According to PBEsol, Mn2ZrTiO6 (space group R3) has a lattice parameter a of 5.237 Å and a unit-cell parameter c of 14.14 Å.
At the PBE level, InGa2AlO6 (space group R3, rhombohedral) shows a computed largest energy gap near the Fermi level of 2.414 eV and a computed HOMO-LUMO energy gap ΔEHL of 2.414 eV.
According to PBEsol, the HfTiGe2Si2(110) surface (space group F222, orthorhombic) (4.3 Å thick layer) has a DOS within ~0.2 eV of EF of 0.641 states/eV per atom.
At the PBE level, K4SnI6 (space group Pbam) shows an orientationally averaged effective hole mass (harmonic average) of 2.039 m0.
According to PBE, Ga3Al2P5 (space group R3m, rhombohedral) has a lattice parameter a of 3.895 Å, a unit-cell parameter c of 47.68 Å, a density ρ of 3.324 g/cm3, an average distance from each atom to its closest neighbor of 2.383 Å and a shortest interatomic contact of 2.382 Å.
At the SevenNet-0 (machine-learned potential) level, the (111) surface of fcc La (space group Fm-3m) (11.8 Å film) shows a surface energy γ of 0.36 J/m^2.
Measurements on KF (Fm-3m) find an ionisation energy of 10.44 eV (photoelectric threshold). At the PBEsol level, the (001) surface of KF (space group Fm-3m) (15.9 Å film) shows an ionisation energy of 6.06 eV.
At the r2SCAN level, VTaNbC3 (space group P3m1) shows a lattice parameter a of 3.107 Å and a unit-cell parameter c of 7.529 Å.
At the r2SCAN level, SiP2O7 (silicon pyrophosphate) (space group P2_1/c, monoclinic) (remark: doubtful: it includes the strain energy of another functional's geometry) shows a formation energy from the elements of -2.35 eV atom⁻¹.
Measurements on undoped PbSe (halite, Fm-3m) find a band gap of 0.27 eV. At the LDA level, the point defect As_Se in PbSe (lead selenide) (space group Cmcm, orthorhombic) (sublattice concentration 1/12) shows a computed largest energy gap near the Fermi level of 0.502 eV and a computed HOMO-LUMO energy gap ΔEHL of 0.000 eV.
At the r2SCAN level, the point defect P_In[0] in InGaP2 (space group P3m1, trigonal) (36-atom simulation cell, with respect to the elemental phases) shows a formation energy of 2.14 eV.
According to PET-MAD-S 1.6 (machine-learned potential), the point defect Ge_Te[0] (next to 6 Ge) in ScGe2SbTe5 (space group P3m1, trigonal) (36-atom simulation cell, with respect to the elemental phases) (remark: doubtful: it includes the strain energy of another functional's geometry) has a formation energy of 1.62 eV.
According to MEAM (force field), Co3Pd (space group Pm-3m, cubic) has a B0 of 285 GPa.
According to LDA, a (110) film of Rh (about 8 Å thick, with Fe for the outermost Rh) has a magnetic moment per atom of 1.15 μB/atom.
According to PET-MAD-S 1.6 (machine-learned potential), the Co2NiSi6(100) surface (space group I4/mmm, tetragonal) (7.5 Å thick layer) has a surface energy γ of 1.73 J/m^2.
According to PET-OMat-S (machine-learned potential), Mg6Sb2PAs (space group C2/m) has a formation energy from the elements of -0.36 eV atom⁻¹.
At the LDA level, the δ-AuSn(11-20) surface (4.3 Å thick layer) shows a WF of 4.30 eV.
At the PBEsol level, a neutral N-on-C antisite in HfZrCN (space group R3m) (28-atom cell) shows an average outward displacement of the defect's nearest neighbors of 0.010 Å and a maximum host-atom displacement of 0.012 Å.
According to LDA, the Ga2InN3(10-10) surface (space group P-3m1, trigonal) (10.7 Å thick layer) (remark: doubtful: it includes the strain energy of another functional's geometry) has a surface energy γ of 1.98 J/m^2.
According to LDA, Hf2CoNi3Si4 (space group C222, orthorhombic) (remark: doubtful: it includes the strain energy of another functional's geometry) has a formation energy from the elements of -0.83 eV atom⁻¹.
According to PBE, the point defect Au_Mn in B1 manganese(II) oxide (sublattice concentration 1/16) (remark: not the ground state) has a lattice parameter a of 4.499 Å, an average bond length at the dopant site (6 nearest neighbors) of 2.625 Å and a volume change per atom of 3.789 %.
According to MACE-MPA-0 (machine-learned potential), the Sn4GeS3Te2(010) surface (space group R3m, rhombohedral) (6.2 Å thick layer) has a surface energy γ of 0.27 J/m^2.
At the LDA level, the Sc3Al(111) surface (space group Pm-3m, cubic) (12.6 Å thick layer) shows a WF of 3.92 eV.
At the optB88-vdW level, the point defect Sb_Te[0] (next to 3 Ge and 3 Te) in hexagonal GST124 (space group R-3m, rhombohedral) (28-atom simulation cell, with respect to the elemental phases) shows a formation energy of 0.39 eV.
According to PBE, the CoNiGe2(010) surface (space group Pmn2_1, orthorhombic) (5.3 Å thick layer) has an average distance from each atom to its closest neighbor of 2.379 Å, a film thickness measured between the outermost atomic centers of 4.597 Å and a shortest interatomic contact of 2.366 Å.
According to PBEsol, HfZrCu2Si4 (space group P4mm, tetragonal) (remark: doubtful) has a DOS within ~0.4 eV of EF of 0.343 states/eV per atom.
According to r2SCAN, the point defect V_Nb[0] in NbO (niobium monoxide) (space group Pm-3m, cubic) (cell size N_atoms = 24) has an average outward displacement of the defect's nearest neighbors of 0.030 Å and a maximum host-atom displacement of 0.074 Å.
At the PBEsol level, the (10-10) surface of Zn6As3BrCl2 (space group P31m) (18.5 Å film) shows an average distance from each atom to its closest neighbor of 2.364 Å, a film thickness measured between the outermost atomic centers of 17.23 Å and a shortest interatomic contact of 2.299 Å.
According to HSE03, ZrSnS4 (space group P2/m, monoclinic) has a computed smallest valence-to-conduction band gap at the same k-point of 1.105 eV.
According to PBEsol, the point defect V_Na[0] (next to 4 Br and 2 Cl) in Na3Cl2Br (space group I4/mmm, tetragonal) (30-atom simulation cell, with respect to the elemental phases) has a formation energy of 4.52 eV.
According to PBEsol, the MgNb2O5(001) surface (space group Cmcm, orthorhombic) (4.9 Å thick layer) has a surface energy γ of 0.69 J/m^2.
According to PBE, double perovskite Sr2AlTaO6 (space group Fm-3m) has a cell volume per atom of 12.1 Å3/atom.